Computed values

| Compound | Functional | Remark | Result |
|---|---|---|---|
| AlGaN₂(10-10)–Ta₂Si interface | r2SCAN with HSE06 band edges | this method failed its lab check | electron barrier 1.66 eV; hole barrier 2.52 eV |
| Hf3Ca on amorphous Al2O3 | DFT-r2SCAN | a learned potential made the glass | work function of the parted electrode 2.699 eV; unrelaxed work of separation 2.800 J/m² |
| TiSi2 on H-terminated diamond(001) | DFT-r2SCAN | - | interface energy 1.88 J/m² |
| NiSi2 on AlSb(001) | DFT-r2SCAN | - | interface energy 0.84 J/m² |
| BaTe₂(112) [I4/mcm] grown on RbCl(100) [Fm-3m] | r2SCAN+rVV10 | - | work of separation 0.30 J/m²; shortest distance across 3.37 Å; interface dipole 0.99 eV |
| LaSF(001) [P4/nmm] grown on MgGeAs₂(100) [I-42d] | r2SCAN+rVV10 | - | work of separation 0.87 J/m²; shortest distance across 2.43 Å; interface dipole 0.17 eV |
| AlGaSb₂(001)–LaTe interface | DFT-r2SCAN | - | interface energy -0.05 J/m² |
| a-SiSnO₄ on GaN | r2SCAN with hybrid band edges | a learned potential made the glass; this method failed a lab check: barrier for electrons | electron barrier 0.363 eV |
| diamond(001)–In interface | DFT-r2SCAN | - | interface energy 4.13 J/m² |
| Si(001)–RhTe₂ interface | r2SCAN with HSE06 band edges | this method failed its lab check | electron barrier 0.72 eV; hole barrier 0.40 eV |
| AlSb(110)–ZrPt₃ interface | r2SCAN with HSE06 band edges | this method failed its lab check | electron barrier 0.99 eV; hole barrier 0.58 eV |
| Nb₂CS₂ contact to 1L-SnSe₂ | r2SCAN+rVV10 | - | unrelaxed work of separation 0.266 J/m²; spacing 3.329 Å; work function of the contact 5.805 eV; change of vacuum level on adding the sheet -0.123 eV |